tetragonal Au1 Li2 Sn2 in I41/amd, no. 141 / DFT-PBEsol / resistivity at 300 K of a square wire 8 nm wide 33.2 μΩ cm
tetragonal Au4 Ho1 in I4/m, no. 87 / r²SCAN, with a core hole / mean Au 4f7/2 binding energy with a core hole 84.36 eV / range of the Au 4f7/2 binding energies over the sites 0.00 eV
Zr2NH3 in P-3m1 / DFT-r2SCAN / net magnetic moment 0.00 μB/atom
rhombohedral Cr1 Li1 S2 in R3m, no. 160 / DFT-r2SCAN / density 3.13 g/cm³ / energy above competing phases 48 meV/atom / cohesive energy 3.99 eV/atom; vs measured: Cr1 Li1 S2 (ordered NiAs type, P-3m1): density 3.26 g/cm³ (X-ray density, X-ray diffraction)